Simulation summary

Compound; Space group; Case; Theory; Remark; Defect formation enthalpy ΔH_f [eV]
GaIn7P5As3; P3m1; neutral vacancy on the In sublattice (site 2 of 7), pure-element reservoirs, 48-atom supercell; r2SCAN+SOC; doubtful: it includes the strain energy of another functional's geometry; 3.82
CuNi6Co; P4/mmm; neutral Cu-on-Ni antisite (next to 4 Co and 8 Ni), pure-element reservoirs, 32-atom supercell; rev-vdW-DF2; doubtful: it includes the strain energy of another functional's geometry; 0.28
Ni3CuY2Ge4; P-4m2; neutral vacancy on the Ge sublattice (site 1 of 3), pure-element reservoirs, 30-atom supercell; SevenNet-l3i5 (machine-learned potential); -; 1.40
LuNa3Cl6; R-3; neutral Lu-on-Na antisite (site 1 of 2), pure-element reservoirs, 30-atom supercell; DFT (r2SCAN); -; 3.77
Ga8Te2Se3S3; P1; neutral vacancy on the Te sublattice (site 2 of 2), pure-element reservoirs, 32-atom supercell; MACE-MPA-0+D3(BJ) (machine-learned potential); -; 1.53
GeSi7C2; R3m; neutral C interstitial, 30-atom cell, from the pure elements; DFT-PBEsol; -; 1.70
ordered Ge1.5Si3.5C; Cm; neutral vacancy on the Ge sublattice (next to 4 Si), pure-element reservoirs, 36-atom supercell; DFT (LDA); doubtful: it includes the strain energy of another functional's geometry; 2.50
Cu5Ge; Cmmm; neutral Cu-on-Ge antisite, 36-atom host supercell, Ge-rich regime; AM05; doubtful: it includes the strain energy of another functional's geometry; 0.26
Si2GeSn; Imm2; neutral Ge vacancy, 32-atom cell, from the pure elements; hybrid DFT (HSE06); doubtful: it includes the strain energy of another functional's geometry; 3.71
Sc5AlN6; P-3m1; neutral N vacancy (site 3 of 3), 48-atom cell, from the pure elements; DFT-PBEsol; -; 3.60
Ca2Ir3Si; R-3m; neutral Ir-on-Si antisite, 24-atom cell, from the pure elements; DFT (r2SCAN); -; 1.13
Pd7Au6Sn3; P4/mmm; neutral Sn-on-Au antisite (site 3 of 3), 32-atom cell, from the pure elements; DFT (r2SCAN); -; 0.15
Zn2Cd4S5Te; Cm; neutral vacancy on the Cd sublattice (site 1 of 4), pure-element reservoirs, 24-atom supercell; r2SCAN+D3(BJ)-ATM; doubtful: it includes the strain energy of another functional's geometry; 3.92
In6GaP6Sb; Cm; neutral Sb-on-In antisite (site 6 of 6), 42-atom cell, from the pure elements; DFT (r2SCAN); -; 2.46
Ti2MgC; P63/mmc; neutral vacancy on the Ti sublattice, pure-element reservoirs, 32-atom supercell; TM; doubtful: it includes the strain energy of another functional's geometry; 4.54
Pt2Ni3Sn4; P3m1; neutral Sn-on-Pt antisite (8-fold site), 36-atom cell, from the pure elements; hybrid DFT (HSE06); doubtful: it includes the strain energy of another functional's geometry; 1.83
Sc2Te3; Immm; neutral vacancy on the Sc sublattice, 45-atom host supercell, Te-rich regime; WC; doubtful: it includes the strain energy of another functional's geometry; 1.43
beta-PtO2; Pnnm; neutral O vacancy, 24-atom cell, O-rich; DFT-PBEsol; -; 2.71
V2W3N5; Cm; neutral O interstitial, 30-atom cell, from the pure elements; MS0; doubtful: it includes the strain energy of another functional's geometry; 4.91
Hf6ScN8; Fm-3m; neutral interstitial B atom, pure-element reservoirs, 60-atom supercell; WC; doubtful: it includes the strain energy of another functional's geometry; 0.44
Ni3Ta; Pm-3n; neutral vacancy on the Ni sublattice, 32-atom host supercell, Ni-rich regime; DFT (r2SCAN); -; 1.34
Al6PAs3Sb2; Pm; neutral Li interstitial, 24-atom cell, from the pure elements; DFT-PBEsol; -; 0.09
Sn3Ge3STe5; P1; neutral S-on-Sn antisite (next to 2 S and 4 Te), 24-atom cell, from the pure elements; PET-MAD-S 1.6 (machine-learned potential); -; 1.10
Al4Ga2N3P3; Cm; neutral vacancy on the Ga sublattice (3-fold site), pure-element reservoirs, 24-atom supercell; r2SCAN+D3(BJ); -; 4.92
Al2Cu9Sc; C2/m; neutral vacancy on the Al sublattice, pure-element reservoirs, 36-atom supercell; PET-OMAD-S (machine-learned potential); -; 2.05
LuGe2TaO8; I-4; neutral vacancy on the Ge sublattice (site 2 of 2), pure-element reservoirs, 24-atom supercell; LAK; doubtful: it includes the strain energy of another functional's geometry; 10.78
Ti2ZrHf5N4; P1; neutral vacancy on the Ti sublattice, pure-element reservoirs, 36-atom supercell; DFT (r2SCAN); -; 3.75
CuAuBa; P-6m2; neutral vacancy on the Au sublattice, pure-element reservoirs, 24-atom supercell; DFT-PBEsol; -; 1.57
Ru5MoW2Ta2; P2/m; neutral vacancy on the Ta sublattice, pure-element reservoirs, 30-atom supercell; MACE-MPA-0 (machine-learned potential); -; 1.94
Cd5B3O9Cl; Cm; neutral interstitial Cd, pure-element reservoirs, 36-atom supercell; MACE-MPA-0+D3(BJ) (machine-learned potential); -; 3.08
Ga8PAs7; Fmm2; neutral Ga-on-As antisite (site 2 of 3), 32-atom cell, from the pure elements; DFT-PBEsol; doubtful: the k-mesh, or the interpolation on it, may be too coarse; 1.76
Hf3Te; P1; neutral Hf-on-Te antisite, 32-atom host supercell, Hf-rich regime; PET-OMat-S (machine-learned potential); -; 0.64